First-principles data

## H at the Σ11 (332)[1-10] symmetric tilt grain boundary in fcc Cu, most stable interstitial site, one solute atom per 1.20 nm²
r2SCAN results
remark: this method missed its lab check
ΔE_seg from a bulk Cu interstitial site (negative = attractive): -0.18 eV